Calculated properties

| Formula | System | Method | Remark | Result |
|---|---|---|---|---|
| the reaction CH3CH* → CH2CH* + H* on Mo(111) | - | r2SCAN+rVV10//rev-vdW-DF2 | the same calculation in rev-vdW-DF2 missed its lab check | activation energy from the adsorbed reactant 0.18 eV |
| transfer of one O atom from adsorbed cyclo[CH(O)CHCHCHCHCH] to the Rh(211) surface to leave adsorbed C₆H₆ | - | rev-vdW-DF2 | this method missed its lab check | activation energy from the adsorbed reactant 0.63 eV |
| surface reaction HCN_ads → CH_ads + N_ads on Ru(0001) with 7.9 × 10¹⁴ cm⁻² of preadsorbed F | surface cell area 1.02 nm² | rev-vdW-DF2 | this method missed its lab check on clean surfaces' barriers; the layer rearranges into a higher form than its reference, and a lower one may exist; the barrier may be too low, as DFT didn't follow the whole path | activation energy from the adsorbed reactant 0.87 eV; reverse activation barrier from the separately adsorbed products 2.16 eV; change in transition-state energy from the clean surface, with both energies relative to the gas 1.03 eV |
| reaction N2* → 2 N* on Si-terminated hexagonal MoSi2(10-11) | - | RPBE//rev-vdW-DF2 | the surface itself rearranges; the reactant is unbound in this method, so this means little | activation energy from the adsorbed reactant 0.92 eV |
| bond scission in adsorbed SiH₂Cl₂ yielding SiH₂Cl* + Cl* on the Si/Ti-terminated (131) plane of the C54 polymorph of TiSi₂ (Miller indices for a < b < c) | - | RPBE//rev-vdW-DF2 | it probably has a faster way to split | activation energy from the adsorbed reactant 0.31 eV; E_TS relative to the gas-phase reactant -0.34 eV |